{"formula": "HfCp(NMe2)3 adsorbed on W(110), with half a layer of O in threefold hollows (2×1)", "case": "coverage 0.88 × 10¹⁴ cm⁻², molecular state", "xc": "vdW-DF2", "remark": "at best metastable, as a reacted form is lower in r2SCAN+rVV10", "shortest interfacial Hf-O bond, adsorbate Hf to substrate O [Å]": 2.31}
{"formula": "HfCp(NMe2)3 adsorbed on Ir(111), with a quarter layer of O in fcc hollows (2×2)", "case": "coverage 0.98 × 10¹⁴ cm⁻², molecular state", "xc": "rev-vdW-DF2", "shortest interfacial Hf-O bond, adsorbate Hf to substrate O [Å]": 2.28}